DFT results

| formula | space group | theory | wavenumber of the lowest-lying optical phonon at the Brillouin zone centre (negative if imaginary) [1/cm] |
|---|---|---|---|
| CuSbTe | Pnma, #62 | MACE-MPA-0 (machine-learned potential) | 29.19 |
| Ti3GaAl2 | C2/m, #12 | SevenNet-0 (machine-learned potential) | 118.2 |
| Mg5Pt3 | I4/mcm | PBEsol | -28.61 |
| Ir3Ge | I4/mcm, #140 | PBEsol | 74.76 |
| Sr2HgAsSb | Cmc21 | MACE-MPA-0 (machine-learned potential) | 39.16 |
| Ta7Ni6 | R-3m, #166 | EAM (force field) | 31.93 |
| double perovskite MgLa2ZrO6 | - | PBEsol | 84.86 |
| Sc2NbZn | P4/mmm | N12 | 103.4 |
| MgSc3Pd2 | P4/mmm, #123 | PBEsol | 81.91 |
| Ba5Se4Te | Immm | PBEsol | 44.38 |
| MgZr2N3 | Pnma, #62 | PBEsol | 118.0 |
| In2Ga4As3Sb3 | P31m, #157 | PBEsol | 39.54 |